Formula & Symmetry & System & measured & Theory & Remark & Result \\
\hline
Cr2HF & P-4m2 & at 1.5 GPa & - & DFT-PBE & not the ground state & unit-cell parameter a 2.819 Å; lattice constant c 5.244 Å; mass density 4.941 g/cm³; average nearest-neighbor distance 1.828 Å; minimum first-shell coordination distance d$_{min}$ of Cr 1.714 Å; longest Cr bond length in the first coordination shell 1.714 Å \\
ordered Sn$_{0.5}$Ge$_{0.5}$ & Fmmm & +3% (001) biaxial strain & - & DFT-PBE & - & unit-cell parameter a 5.647 Å; b 6.284 Å; lattice constant c 11.07 Å; mass density 6.470 g/cm³; average nearest-neighbor distance 2.775 Å; minimum first-shell coordination distance d$_{min}$ of Sn 2.884 Å \\
Ni$_2$Co$_4$MoTa & Amm2 & -0.8% (010) biaxial strain & - & DFT (LDA) & - & unit-cell parameter a 4.017 Å; b 5.128 Å; lattice constant c 8.563 Å; mass density 11.86 g/cm³; average nearest-neighbor distance 2.431 Å; minimum first-shell coordination distance d$_{min}$ of Ni 2.391 Å \\
ordered Hf$_{0.5}$Ti$_{0.5}$SiC$_2$ & P3m1 & - & - & DFT-PBE & - & unit-cell parameter a 3.257 Å; lattice constant c 10.97 Å; mass density 5.447 g/cm³; average nearest-neighbor distance 1.962 Å; minimum first-shell coordination distance d$_{min}$ of Si 1.905 Å; longest Si bond length in the first coordination shell 1.969 Å \\
MnMgNa$_2$F$_7$ & Imma & - & - & PBE+U & - & unit-cell parameter a 7.188 Å; b 10.35 Å; lattice constant c 7.683 Å \\
LiInPCl & R3m & at 4 GPa & - & PBE+D3(BJ) & - & unit-cell parameter a 3.883 Å; lattice constant c 17.69 Å; mass density 4.059 g/cm³; average nearest-neighbor distance 2.487 Å; minimum first-shell coordination distance d$_{min}$ of Cl 2.507 Å; longest Cl bond length in the first coordination shell 2.507 Å \\
ordered AlP$_{0.5}$Sb$_{0.5}$ & R3m & +1% (0001) biaxial strain & - & DFT-PBEsol & - & unit-cell parameter a 4.147 Å; lattice constant c 20.13 Å; mass density 3.433 g/cm³; average nearest-neighbor distance 2.458 Å; minimum first-shell coordination distance d$_{min}$ of P 2.373 Å; longest P bond length in the first coordination shell 2.484 Å \\
ordered Hf$_{0.25}$Zr$_{0.75}$O$_2$ & P$\bar{4}$2m & - & - & DFT-r2SCAN & - & unit-cell parameter a 5.081 Å; lattice constant c 5.212 Å; mass density 7.159 g/cm³; average nearest-neighbor distance 2.063 Å \\
rhombohedral I$_4$MnPb & R$\bar{3}$m & - & - & PBE+D3(BJ) & - & unit-cell parameter a 4.261 Å; lattice constant c 41.83 Å; mass density 5.830 g/cm³; average nearest-neighbor distance 3.065 Å; minimum first-shell coordination distance d$_{min}$ of Pb 3.204 Å; longest Pb bond length in the first coordination shell 3.204 Å \\
ZnCd$_2$Pt & P4/mmm & uniaxial strain ε = -2% along [001] & - & DFT-PBEsol & - & unit-cell parameter a 3.518 Å; lattice constant c 5.547 Å; mass density 11.74 g/cm³; average nearest-neighbor distance 2.761 Å; minimum first-shell coordination distance d$_{min}$ of Pt 2.774 Å; longest Pt bond length in the first coordination shell 2.842 Å \\
Nb$_2$O$_5$ & Pmm2 & - & Nb2O5 (phase not stated): density = 4.6 g/cm³ (given as specific gravity) & DFT-PBEsol & - & unit-cell parameter a 3.807 Å; b 7.314 Å; lattice constant c 6.184 Å; mass density 5.126 g/cm³; average nearest-neighbor distance 1.917 Å; minimum first-shell coordination distance d$_{min}$ of Nb 1.882 Å \\
CoRu$_3$Si$_6$ & P$\bar{4}$c2 & - & - & DFT-PBE & - & unit-cell parameter a 5.566 Å; lattice constant c 8.789 Å \\